When a P dopant on a S site (5-fold site) in Co8RhS8 [#139] (substituted fraction x = 1/16) is calculated with PBEsol, the substitutional energy is 0.15 eV. We ran HSE06 on the (101) face of Al3AgMn2 [#123] (slab thickness = 10.7 Å) and found that its calculated band gap is 0.00 eV. We ran optPBE-vdW on the (001) face of Sn6Ni4Y [#121] (slab thickness = 9.3 Å) (remark: doubtful: it includes the strain energy of another functional's geometry) and found that its γ_surf is 0.59 J m⁻². We ran r²SCAN+D3(BJ) on a Mg dopant on an In site (next to 4 Sb) in AlInPSb [#160] (substituted fraction x = 1/8) (remark: doubtful: the moment doesn't fit the electron count, so bands are partly filled on this k-mesh) and found that its net spin magnetic moment per cell is 0.555 μB and its max. atomic spin moment m_s is 0.043 μB. When AlPTe2Se2 [#1] is calculated with PBEsol, the modulus of rigidity (Hill average) is 12.18 GPa, the Young's modulus (Voigt–Reuss–Hill average) is 30.62 GPa, the ν_VRH is 0.257, the longitudinal sound speed in the polycrystalline material is 2.844 km/s, the transverse elastic wave velocity in the polycrystal is 1.626 km/s and the Debye temperature from elastic constants is 176.5 K. We ran r2SCAN on CdSn5Se6 [#12] and found that its a is 7.326 angstrom, its length of lattice vector b is 12.64 angstrom, its c-axis lattice parameter is 7.354 angstrom, its ρ is 6.106 g/cm³, its average nearest-neighbour interatomic distance is 2.906 angstrom and its lattice parameter β (conventional cell) is 109.6 degrees. We ran r²SCAN+D3(BJ)+SOC on the (100) face of TiHf2Mg3N6 [#12] (slab thickness = 13.2 Å) and found that its electron affinity is 2.75 eV. We ran r2SCAN on a Pd dopant on a Rh site (next to 1 Co and 6 La) in PtCoRh2La6 [#146] (substituted fraction x = 1/8) and found that its a is 7.167 angstrom, its c-axis lattice parameter is 19.81 angstrom, its average distance from the impurity site to the 7 nearest atoms is 3.012 angstrom and its ΔV_atom/V_atom is 0.370 %. We ran BEEF-vdW on an I dopant on a Te site in Nb3Te2 [#139] (substituted fraction x = 1/10) and found that its DOS within ~0.4 eV of E_F is 0.585 states/eV per atom. We ran r²SCAN+D3(BJ)-ATM on a Ge dopant on a N site in PtN2 [#205] (substituted fraction x = 1/16) (remark: doubtful: the moment doesn't fit the electron count, so bands are partly filled on this k-mesh) and found that its net spin magnetic moment per cell is 0.719 μB and its max. atomic spin moment m_s is 0.188 μB. We ran r2SCAN on Sn substituting for Ga (next to 6 Ga and 6 Ti) in Ti3TaGa2N2 [P3m1] (1 in 8) and found that its substitutional energy is 0.49 eV. We ran PBEsol on the (001) face of TaTi2Si6 [#21] (slab thickness = 19.6 Å) and found that its workfunction is 3.89 eV.